Within rev-vdW-DF2, the reaction Mo(cyclo[C(CH2)CHCHCHCHCH])(PhMe)* → Mo(PhMe)* + cyclo[C(CH2)CHCHCHCHCH]* on Mo(110) (remark: the saddle has no imaginary mode on a rigid slab; the barrier may be far too high, as the path may not begin at the reactant's lowest pose) is found to have a Mo-C separation at the saddle point for the dissociating bond of 3.10 Å, a q<sub>ads</sub>(TS), net Bader charge of -1.84 e and a zero-point energy correction to the forward activation energy of 0.02 eV.